RPBE predicts that F interstitial at the coincidence-site-lattice interface between tetragonal MoSi2(110) and N-terminated TiN(111) (one solute per 0.71 nm² of interface, lattice-matched at 4:9 surface cells with a 0.1° twist, mismatch strain of 0.9% and 0.6% taken up by TiN) (remark: the same calculation in r2SCAN missed its lab check; an idealized interface, with no sites tried inside the TiN; the fracture surfaces are metastable) has a Rice-Wang strengthening energy per solute atom (positive = strengthening, negative = embrittling), solute remaining on the MoSi2 surface of -1.77 eV. LAK on r2SCAN geometries gives an O atom (bonded to 2 In and 2 Ga; 3.99 Å from the defect) at interstitial H (charge -1; as H on metal; nearest metals Ga at 1.8 Å, In at 2.0 Å, Ga at 2.8 Å, Ga at 3.0 Å and Ga at 3.2 Å) in non-crystalline In–Ga–Zn oxide with [In]:[Ga]:[Zn] = 2:3:1 (remark: such values missed their lab check; a learned potential made the glass; usually not the lowest form at this charge) a ¹⁷O quadrupole coupling constant (C_Q) of 2.19 MHz. ωB97M-V//PBE0-D3(BJ) predicts that the gas-phase reaction [V(SH)4]2 → 2 V(SH)4 (remark: not checked against measurements; a ground state's spin is unsure) has an enthalpy of dissociation at 298 K of 77.8 kJ/mol, a ΔG_rxn at 298 K and 1 bar of 14 kJ/mol, a ΔG_rxn at 500 K and 1 bar of -29 kJ/mol and a ΔG_rxn at 700 K and 1 bar of -72 kJ/mol. transition-state theory on optB88-vdW//r2SCAN+rVV10 (no better than guessing on published processes) predicts that the initial uptake of Si2Cl6 after the inhibitor (dimethylamino)trimethylsilane (100 Pa; a full layer wherever it stays) on bare Cu(111) vs. methylated amorphous SiO2 standing in for SiOCH, σ(Si-CH3) = 2.8 nm⁻², σ(OH) = 1.4 nm⁻² (P_prec = 10 Pa) (remark: r2SCAN+rVV10 missed its lab check on sticking probabilities; first steps on ideal surfaces, not a film's selectivity; one patch of a glass that a learned potential made; the slab may have a lower form; this approach missed its lab check on selectivity; uptake on Cu(111) may be too low; uptake on SiOCH may be too low) has a log10 of the uptake rate ratio of Cu(111) to SiOCH at 250 °C of 6.3 and a log10 of the uptake rate ratio of Cu(111) to SiOCH at 400 °C of 5.0. r2SCAN+rVV10//rev-vdW-DF2 gives the reaction Ru(CO)4* → Ru(CO)3* + CO* on Ru/Si-terminated CsCl-type RuSi(110) (remark: this method puts whole depositions too far uphill) a reaction energy with each species adsorbed separately of -0.40 eV. ωB97M-V/C-PCM//B3LYP-D4 gives the aqueous cleavage of the Si-C bond of Si(OH)3-C2H5 (a cluster model of a low-k film, as made or after a plasma) by water (3 further explicit waters, in pure water, dissociative path) (remark: this method missed its lab check) a largest free energy barrier at 25 °C measured from the reactants or any preceding minimum of 210.6 kJ/mol and a log10 of the per-bond transition state theory rate in s⁻¹ at 25 °C in pure H2O of -24.1. r2SCAN on r2SCAN+rVV10 geometries gives an O atom (in C2H5O; bonded to C, and to Ga of the surface) of reacted EtOH (split into C2H5O (on Ga) and H (on N)) on clean GaN(10-10) surface (adsorbate coverage of 1.01 per nm²) (remark: other products may be lower) a ground-state q_Bader(O) of -1.22 e, a net Bader charge of the core-ionized oxygen atom, core-hole charge included of -0.71 e and an extra electrons in the adsorbate's Bader volumes with the core hole relative to the ground state (overestimate of charge transfer) of 0.26. PBE0-D3(BJ)//ωB97X-D3(BJ) predicts that the Cl-loss channel forming HfCl2(NiPr2)⁻ in DEA to gaseous HfCl3(NiPr2) (remark: not checked against measurements) has a 0 K thermochemical threshold energy of 4.65 eV. r2SCAN gives an O atom (bonded to 1 In, 1 Ga and 1 Zn at 1.82 to 2.05 Å) (the higher in coupling of 2 such) in low-density a-InGaZnO4 model with ρ = 5.24 g·cm⁻³ (pristine, quenched model 5) (remark: such values missed their lab check; a learned potential made the glass) a ¹⁷O quadrupole coupling constant (C_Q) of 5.49 MHz and an electric-field-gradient (EFG) asymmetry η of 0.56. PBE0-D3(BJ)//ωB97X-D3(BJ) gives the gas-phase dissociative ionization e⁻ + Zr(vinyl)Cl3 → ZrCl3⁺ + C2H3 + 2 e⁻ (remark: not checked against measurements) a 0 K thermochemical threshold energy of 11.12 eV. PBEsol ΔSCF on r2SCAN+rVV10 geometries predicts that a Sn atom (bonded to 4 Mo of the surface) of reacted SnCl4 (split into Sn (on Mo) and 4 × Cl (on Mo)) on clean Mo(110) (adsorbate coverage of 0.89 per nm²) (remark: not checked against measurements; other products may be lower) has an E_B(Sn 3d5/2) + Φ(adsorbate-free surface) − E_B(Sn 3d5/2 of Sn bonded to 4 Cl in gas-phase SnCl4) of -5.79 eV. r2SCAN+rVV10//rev-vdW-DF2 gives SiCl3CH3 on Co/Si-terminated CoSi(100) (remark: the same calculation in rev-vdW-DF2 missed its lab check on binding energies; an adsorbed state has a lower form, perhaps behind a barrier; the slab's lower magnetic state isn't used) an adsorption free energy in the harmonic approximation at 200 °C and 10 Pa of 0.45 eV, an adsorption free energy in the harmonic approximation at 300 °C and 10 Pa of 0.70 eV and an adsorption free energy in the harmonic approximation at 400 °C and 10 Pa of 0.94 eV. transition-state theory on rev-vdW-DF2//r2SCAN+rVV10 predicts that the reaction MoCl5 → MoCl4* + Cl* at a full inhibitor layer of butylphosphonic acid (bound by BuPO3H2 + OH* → PC4H10O3* + H2O; 1.4 per nm²) on amorphous WO3 with an OH density of 4.1 nm⁻², as a model of native W oxide (1.46 nm² periodic slab, gas held at 10 Pa) (remark: not checked against measurements; from a constrained structure, not a true saddle; one patch of a glass that a learned potential made; with estimated vibrations) has a lg(k/s⁻¹) for the reaction starting from the adsorbed state, 400 °C of 10.6. TASK on r2SCAN geometries gives magnesium-doped P6₃mc GaN with 1.39% substitution on the gallium sublattice (6.1×10²⁰ dopant atoms/cm³) (neutral dopants on a regular lattice, r2SCAN cell of the dopant-free crystal, SOC off) (remark: not checked against measurements) a VBM energy of the doped crystal relative to the pristine VBM, after alignment at the host cores of 0.044 eV, an unfolded spectral weight of the valence band maximum of 92 %, a proportion of the VBM wavefunction residing on Mg of 0.3 %, a change in CBM energy due to doping, with the host atom cores as reference of 0.052 eV, a band-unfolding weight of the CBM state of 99 % and a fraction of the conduction band edge state on magnesium of 0.1 %. scalar-relativistic LDA gives a free pair of neutral gallium and rubidium atoms (most stable electronic state found, E = 0 for the dissociated atoms) (remark: not checked against measurements) a V(r = 0.25 Å) of 11576.9 eV, a V(r = 0.3 Å) of 7467.2 eV, a V(r = 0.35 Å) of 4987.3 eV, a V(r = 0.4 Å) of 3485.2 eV, a V(r = 0.45 Å) of 2486.6 eV and a V(r = 0.5 Å) of 1816.1 eV. LAK on r2SCAN geometries gives a Ga atom (bonded to 4 O; to 5 O without the defect; 2.22 Å from the defect) at an O vacancy (charge 0; the missing O was bonded to 2 In and 1 Ga; nearest metals In at 1.7 Å, In at 1.8 Å, Ga at 2.2 Å, In at 3.6 Å and Zn at 3.8 Å) in non-crystalline In–Ga–Zn oxide with [In]:[Ga]:[Zn] = 10:1:1 (remark: such values missed their lab check; a learned potential made the glass; it may ionize in a larger cell) a ⁷¹Ga NMR quadrupolar coupling parameter C_Q of 15.7 MHz. HSE06-D3//r2SCAN+rVV10 predicts that H2S on GaAs(100) (2×2) with As dimers each bearing a single H (not dissociated, surface concentration 0.78E14 cm-2) (remark: not checked against measurements) has an adsorption energy (negative if bound) of -0.40 eV. PBEsol gives t-phase HfO2 (space group P42/nmc) with 6.25 cation% Al and 6.25 cation% V (fully relaxed, single Hf28Al2V2O64 SQS) (remark: not checked against measurements; the tetragonal cell is distorted, and is tetragonal only on average) a mean electronic dielectric constant of 5.17. ωB97M-V//ωB97X-D3(BJ) predicts that the gas-phase dissociation IrO2Br2 → IrOBr2 + O (remark: not checked against measurements) has a bond dissociation energy D_0 of 3.01 eV. r2SCAN+rVV10 with PBEsol's Born charges and ε∞ gives rutile-type TiO2 ((101) film strained 25% of the way to the lattice of RuO2, space group P21/c, the ideal rutile cell's axes, single domain at 0 K and fixed strain) (remark: this method missed its lab check; functionals disagree over twofold along one direction; undoped rutile TiO2 comes out much too soft) an average static permittivity ⟨ε_s⟩ of 287, a total (electronic + ionic) out-of-plane dielectric constant of 361, a zero-frequency relative permittivity along a of 255, a static κ along the b axis of 226 and a static permittivity parallel to the c axis of 380. LAK on r2SCAN geometries predicts that a Ga atom (bonded to 4 O; 3.93 Å from the defect) at interstitial H (charge -1; as H on metal; nearest metals Zn at 1.8 Å, In at 1.8 Å, Ga at 2.6 Å, Zn at 2.9 Å and Zn at 3.0 Å) in amorphous In-Ga-Zn oxide (In:Ga:Zn = 1:3:2) (remark: such values missed their lab check; a learned potential made the glass; usually not the lowest form at this charge; the sign means little, as η is near 1) has a ⁷¹Ga NMR quadrupolar coupling parameter C_Q of 9.2 MHz. BEEF-vdW on rescaled rev-vdW-DF2 geometries predicts that P in place of one Al atom 4.2 Å below the Al/Ru-terminated RuAl(110) surface (remark: the same calculation in rev-vdW-DF2 missed its lab check on pure metals) has a substitution energy E_sub with PH3 gas minus 3/2 H2 as the P reservoir and solid Al as the Al reservoir of -0.21 eV. ωB97M-V/SMD//B3LYP-D4 with no outer waters predicts that the reaction of [WO2(OH)2(H2O)2] with C2H5NO2 in water to give [WO2(C2H4NO2)(OH)(H2O)] and 2 H2O (ligand, in any protonation state: acetohydroxamate) (remark: not checked against measurements, and ωB97M-V/SMD's mean absolute error on binding constants is 8.1 log units) has a logarithmic equilibrium constant log K at 25 °C of 7.7 and a standard free energy of reaction (ΔG°_r, 25 °C) of -43.7 kJ/mol. ωB97X-D3(BJ) predicts that gaseous InCl(NMe2)⁻ (singlet, anion of: chloro(dimethylamido)indium) has a d(In–Cl) of 2.569 Å, a d(In–N) of 2.139 Å and an angle Cl-In-N of 95 °.